Calculated properties

CdGeSn2Te5Zn (space group R3m, #160) by r2SCANh => calculated direct band gap 1.25 eV, bandgap calculated with spin–orbit coupling (SOC) 0.99 eV, ρ 5.93 g/cm³, signed distance to the hull of all other phases (positive above) 43 meV per atom
AlCs2NO3Ti (space group R3, #146) by r²SCAN => shear modulus μ 36 GPa, tensile modulus 91 GPa
ordered TcGa0.5Al0.5Si (space group P4mm, #99) by r²SCAN => atomic volume 13.4 A^3/atom
Cl24Ge4PdRb6 (space group C2/m, #12), (201) face by r2SCAN+rVV10 => surface energy γ 0.15 J/m²
RbTlEr4Ta2W4O24 (space group C2) by PBE0 (remark: 4f moments left out) => magnetization M 0.00 μB per atom
CsDyCdTe3 (space group Cmcm), temperature: 300 by r2SCAN+rVV10 => lattice thermal conductivity κL in the c direction at 300 K from the phonon BTE with the r2SCAN functional 1.12 W/mK
InMn2O5 (space group Pbam, #55) by Boltzmann equation in r2SCAN+U => κC/(κP + κC) at T = 300 K (r2SCAN+U phonon BTE) 9.02 %, mean fractional linewidth ⟨Γ/ω⟩ at T = 300 K from the r2SCAN+U phonon Boltzmann equation 1.70 %
ordered CsBaSb0.5P0.5 (space group Cmm2, #35) by r2SCAN+rVV10 => magnetization M 0.00 μB per atom
Ba2Ca2Zn3As3F5 (space group R-3m) by r²SCAN => atomic volume 19.7 A^3/atom
AgSbTe (space group C2/m, #12) by r2SCAN+rVV10 => ρ 7.10 g/cm³, signed distance to the hull of all other phases (positive above) 50 meV per atom, cohesive energy Ec 2.85 eV per atom, N(EF) 0.21 per eV per atom
Ru2NbIn (space group Fm-3m) by r2SCAN+rVV10 => atomic volume 15.8 A^3/atom
Lu3O6Y (space group Ia-3, #206) by r²SCAN => bulk modulus 161 GPa
BaCdGeS4 (space group Ama2, #40) by r2SCAN+rVV10 => hydrostatic piezoelectric coefficient dh 5.0 pC/N, minimum principal piezoelectric strain coefficient for a field along the polar axis 0.0 pC/N, largest shear component of the piezoelectric tensor dij 8.8 pC/N, maximum thickness-shear electromechanical coupling coefficient k² 2.1 %
NiO (space group P-3m1, #164) by r2SCAN+U => magnetization M 0.00 μB per atom
FeAlN2 (space group P-4m2) by r²SCAN => magnetization M 0.00 μB per atom
Be2Se3Zn (space group Imm2, #44), temperature: 300 by r²SCAN => lattice thermal conductivity κL in the c direction at 300 K from the phonon BTE with the r2SCAN functional 22.13 W/mK
ordered Mg2.5Zn0.5Sb2 (space group P3m1, #156), temperature: 300, bands: hse06, doping: 19 by r2SCAN's bands fitted to HSE06's (with spin-orbit coupling) => bandgap of the input band structure (HSE06 with spin-orbit coupling, negative if the bands overlap) 0.20 eV
K3Li2Nb5O15 (space group P4bm) by r²SCAN => bulk modulus 119 GPa
Al2As2TeZn (space group Cmc21, #36) by r2SCAN+rVV10 => magnetization M 0.00 μB per atom
CsO3Pa (space group Pm-3m, #221), temperature: 300 by r²SCAN => LTC in the direction of easiest heat flow at 300 K from the phonon Boltzmann equation at the r2SCAN level 8.34 W/mK, lattice contribution to the thermal conductivity at 300 K (directional average, single isotope per element, r2SCAN + BTE) 8.35 W/mK, Γ_4ph/Γ_total of heat-carrying phonons at 300 K (r2SCAN, BTE) 9.5 %, Λ50 at 300 K (phonon BTE, r2SCAN) 16.1 nm, lattice contribution to the thermal conductivity along a at 300 K (Boltzmann transport, r2SCAN functional) 8.34 W/mK, b-axis lattice thermal conductivity at 300 K from the Boltzmann transport equation with r2SCAN 8.34 W/mK
BaO5PtSm2 (space group P4/mbm, #127), temperature: 300 by r²SCAN => LTC in the direction of easiest heat flow at 300 K from the phonon Boltzmann equation at the r2SCAN level 3.67 W/mK, lattice contribution to the thermal conductivity at 300 K (directional average, single isotope per element, r2SCAN + BTE) 3.18 W/mK, Γ_4ph/Γ_total of heat-carrying phonons at 300 K (r2SCAN, BTE) 11.0 %, Λ50 at 300 K (phonon BTE, r2SCAN) 11.4 nm, lattice contribution to the thermal conductivity along a at 300 K (Boltzmann transport, r2SCAN functional) 2.90 W/mK, b-axis lattice thermal conductivity at 300 K from the Boltzmann transport equation with r2SCAN 2.90 W/mK
KNiO2 (space group C2/m, #12), temperature: 300 by Boltzmann equation in the hybrid HSE06 (remark: without scattering by spins) => Tr(κph)/3 at 300 K at the HSE06 level 5.92 W/mK, lattice contribution to the thermal conductivity at 300 K, minimized over direction (Boltzmann equation, HSE06 hybrid functional) 1.45 W/mK, ratio of κL along the most conductive direction to that along the least conductive at 300 K (Boltzmann transport, HSE06) 9.41
WNiB2 (space group C2/m), (31-1) surface, no spin by r²SCAN => electron work function 4.97 eV
AlB2CrO6 (space group R-3, #148), temperature: 300 by r2SCAN+U (remark: without scattering by spins) => phonon thermal conductivity κph in the direction where it is highest, from the Boltzmann equation with r2SCAN+U at 300 K 43.51 W/mK, average lattice thermal conductivity of the isotopically pure crystal at 300 K (BTE, r2SCAN+U) 42.16 W/mK, κph,a (300 K, r2SCAN+U BTE) 43.51 W/mK, lattice thermal conductivity along the b axis at 300 K (BTE, r2SCAN+U) 43.51 W/mK, κph ∥ c (300 K, BTE, r2SCAN with Hubbard U) 37.20 W/mK
BHf5Si3 (space group P63/mcm, #193) by r²SCAN => magnetization M 0.00 μB per atom
wurtzite-derived CdGeN2 by r²SCAN => ρ 6.72 g/cm³, signed distance to the hull of all other phases (positive above) -10 meV per atom, cohesive energy Ec 3.72 eV per atom
Mo2Si6Ta (space group C222, #21) by r²SCAN => ΔHf -0.42 eV per atom
CdIn2P4Sn (space group I-4, #82) by an optimally tuned hybrid (PBE-based, with a spin-orbit correction) => calculated direct–fundamental bandgap difference (optimally tuned hybrid functional) 0.00 eV
BaGeO3 (space group P63cm, #185) by r²SCAN => bulk modulus 76 GPa
Al3GeN5Zn (space group Cm, #8) by r²SCAN => ρ 4.44 g/cm³, cohesive energy Ec 5.07 eV per atom
Na6SrBi2Mg2HgO12 (space group P2) by r²SCAN => atomic volume 12.9 A^3/atom
HI2K (space group Pmmn, #59) by r2SCANh => calculated bandgap 4.75 eV